Calculations on atomic N adsorbed on Mo(110) precovered with 1.7 PhEt per nm² (1.75 nm² cell, PhEt: ethylbenzene) with r²SCAN+rVV10//rev-vdW-DF2 (remark: the same calculation in rev-vdW-DF2 missed its lab check on clean surfaces; the search may have missed a lower arrangement of the layer; the clean surface's cell may differ in width) yield an adsorption energy difference from the bare surface (positive if weaker) of -0.10 eV.
With r²SCAN+rVV10//rev-vdW-DF2, we obtain for NH$_{2}$/Ru(10$\bar{1}$5) precovered with dmbd at a density of 1.2 nm⁻² (1.69 nm² cell, dmbd: 2,3-dimethylbutadiene) (remark: the same calculation in rev-vdW-DF2 missed its lab check on clean surfaces; the clean surface's cell may differ in width) an adsorption energy difference from the bare surface (positive if weaker) of 0.01 eV.
With rev-vdW-DF2, we obtain for N$_{2}$ on Ir(111) with 9.7 preadsorbed O atoms per nm² (1.03 nm² cell) (remark: this method missed its lab check on clean surfaces; the search may have missed a lower arrangement of the layer; it binds differently on the clean surface) an adsorption energy difference from the bare surface (positive if weaker) of 0.49 eV.